Calculated properties

| crystal | space group | system | method | result |
|---|---|---|---|---|
| Al₂GaInO₆ | R3 | +1.6% strain along [0001], no Poisson relaxation | PBE | average nearest-neighbor distance ⟨d$_{NN}$⟩ 1.937 Å; minimum first-shell distance around Ga 1.956 Å; d$_{max}$ from Ga to its first coordination shell 2.205 Å |
| K$_2$NiO$_2$ | I4/mmm, tetragonal | -3.6% biaxial strain in the (001) plane, other dimensions held | PBEsol | average nearest-neighbor distance ⟨d$_{NN}$⟩ 2.083 Å; minimum first-shell distance around K 2.684 Å; d$_{max}$ from K to its first coordination shell 2.688 Å |
| TiTa$_5$Al$_2$C$_4$ | P3m1, trigonal | -2.4% uniaxial strain along [11-20], other dimensions held | LDA | average nearest-neighbor distance ⟨d$_{NN}$⟩ 2.241 Å; minimum first-shell distance around Ti 2.059 Å; d$_{max}$ from Ti to its first coordination shell 2.075 Å |
| TiNbAlC | P$\bar{6}$m2, hexagonal | +1.6% biaxial strain in the (0001) plane, other dimensions held | r2SCAN | average nearest-neighbor distance ⟨d$_{NN}$⟩ 2.338 Å; minimum first-shell distance around Nb 2.209 Å; d$_{max}$ from Nb to its first coordination shell 2.209 Å |
| InCuSn$_2$ | Pmma, orthorhombic | on the lattice of AuCuSn2 | PBEsol | average nearest-neighbor distance ⟨d$_{NN}$⟩ 2.603 Å; average nearest-neighbor distance at the 8-coordinate In site 2.881 Å |
| W2Mo2Se5Te3 | P3m1 | +2.4% shear strain between [11-20] and [1-100] | PBE+D3(BJ) | average nearest-neighbor distance ⟨d$_{NN}$⟩ 2.575 Å; minimum first-shell distance around Se 2.526 Å; d$_{max}$ from Se to its first coordination shell 2.561 Å |
| SrCaCu$_2$Sb$_2$ | P$\bar{3}$m1, trigonal | +2% uniaxial strain along [0001], other dimensions held | PBE | average nearest-neighbor distance ⟨d$_{NN}$⟩ 2.863 Å; minimum first-shell distance around Ca 3.296 Å; d$_{max}$ from Ca to its first coordination shell 3.338 Å |
| CdInAlO$_4$ | R3m, rhombohedral | +2.25% shear strain between [11-20] and [0001] | PBE | average nearest-neighbor distance ⟨d$_{NN}$⟩ 2.018 Å; minimum first-shell distance around Cd 2.177 Å; d$_{max}$ from Cd to its first coordination shell 2.192 Å |
| PtSn2 | I4/mmm | on the lattice of PtBi2 | PBE+D3(BJ) | average nearest-neighbor distance ⟨d$_{NN}$⟩ 2.922 Å; average nearest-neighbor distance at the 4-coordinate Sn site 2.922 Å |
| VO$_2$ | P4$_2$/mnm, tetragonal | on the lattice of SnO2 | PBE | average nearest-neighbor distance ⟨d$_{NN}$⟩ 2.050 Å; average nearest-neighbor distance at the 6-coordinate V site 2.085 Å |
| TiZrO4 | P-4m2 | on the lattice of HfZrO4 | PBE | average nearest-neighbor distance ⟨d$_{NN}$⟩ 2.018 Å; average nearest-neighbor distance at the 4-coordinate Ti site 1.993 Å |
| α-KHF$_2$ | I4/mcm, tetragonal | +1.5% uniaxial strain along [110], other dimensions held | PBEsol | average nearest-neighbor distance ⟨d$_{NN}$⟩ 1.548 Å; minimum first-shell distance around H 1.148 Å; d$_{max}$ from H to its first coordination shell 1.149 Å |
| ordered Hf$_{0.6}$Zr$_{0.4}$N | I4/mmm, tetragonal | +4.5% shear strain between [100] and [001] | PBEsol | average nearest-neighbor distance ⟨d$_{NN}$⟩ 2.240 Å; minimum first-shell distance around Hf 2.228 Å; d$_{max}$ from Hf to its first coordination shell 2.258 Å |
| LaCoO2Se | Pmm2 | on the lattice of LaCoO2S | PBE | average nearest-neighbor distance ⟨d$_{NN}$⟩ 2.080 Å; average nearest-neighbor distance at the 2-coordinate Se site 2.272 Å |
| Hf₂TeSeS₂ | - | isolated sheet, biaxially strained in plane by +0.5% | r2SCAN | average nearest-neighbor distance ⟨d$_{NN}$⟩ 2.616 Å; vertical height h between the lowest and highest atoms 3.747 Å; minimum first-shell distance around Se 2.659 Å; d$_{max}$ from Se to its first coordination shell 2.686 Å |
| RuCo4Ni2 | Cm | +1.6% biaxial strain in the (010) plane, other dimensions held | PBEsol | average nearest-neighbor distance ⟨d$_{NN}$⟩ 2.458 Å; minimum first-shell distance around Ru 2.483 Å; d$_{max}$ from Ru to its first coordination shell 2.588 Å |